{"compound": "CaSe3", "space_group": "Pc, No. 7", "system": "lattice parameters set to BaSe3 values", "method": "DFT (PBEsol)", "lowest q = 0 optical phonon frequency ν_opt (minus sign if imaginary) [1/cm]": 23.13}
{"compound": "Cd3In", "space_group": "Pm-3m, No. 221", "method": "PET-OMAD-S (machine-learned potential)", "lowest q = 0 optical phonon frequency ν_opt (minus sign if imaginary) [1/cm]": 58.98}
{"compound": "Rb2PtSe2", "space_group": "Immm", "method": "B3LYP", "lowest q = 0 optical phonon frequency ν_opt (minus sign if imaginary) [1/cm]": 46.04}
{"compound": "Ba2LuO3Br", "space_group": "P4/nmm, No. 129", "method": "DFT (PBEsol)", "lowest q = 0 optical phonon frequency ν_opt (minus sign if imaginary) [1/cm]": 35.42, "ε∞ (isotropic average)": 4.220, "static refractive index n(0) averaged over directions": 2.054, "ne − no": 0.038}
{"compound": "TaVIr2O8", "space_group": "Immm, No. 71", "system": "(001) in-plane biaxial strain of +0.5%", "method": "DFT (PBEsol)", "lowest q = 0 optical phonon frequency ν_opt (minus sign if imaginary) [1/cm]": 42.03}
{"compound": "stannite Cu2HgSiTe4", "method": "WC", "lowest q = 0 optical phonon frequency ν_opt (minus sign if imaginary) [1/cm]": 31.28}
{"compound": "TaPd2Al", "space_group": "P4/mmm", "method": "DFT (PBEsol)", "lowest q = 0 optical phonon frequency ν_opt (minus sign if imaginary) [1/cm]": 116.9}
{"compound": "Ga2NAs", "space_group": "P3m1, No. 156", "method": "PET-OMat-S+D3(BJ) (machine-learned potential)", "lowest q = 0 optical phonon frequency ν_opt (minus sign if imaginary) [1/cm]": 46.49}